Computed values

reduced-density amorphous InGaZnO4 (ρ = 5.24 g cm⁻³), O atom (bonded to 3 In and 1 Zn; 2.54 Å from the defect) at an O vacancy holding two H (charge 0; as two H on metals; the missing O was bonded to 2 In and 2 Zn; nearest metals In at 1.9 Å, In at 2.2 Å, Zn at 2.3 Å, Zn at 2.3 Å and Ga at 3.4 Å) | r2SCAN meta-GGA (remark: not checked against measurements; a learned potential made the glass; with the core hole its sign may differ) | initial-state oxygen 1s core-electron binding energy minus its mean value in the film without defects: -0.04 eV | initial-state O 1s core-level shift (CLS) from the same atom's binding energy in the pristine structure: 0.12 eV